r2SCAN gives interstitial H near the nitrided SiO$_{2}$/4H-SiC(11-20) interface (0.2 Å into the 4H-SiC from interface 1, bonded to 1 N at charge +1, bonded to 1 Si at charge -1) (remark: one site in one model; the same calculation in HSE06 missed its lab check) an ε(+1/-1) − E$_{VBM}$, 4H-SiC of 2.17 eV.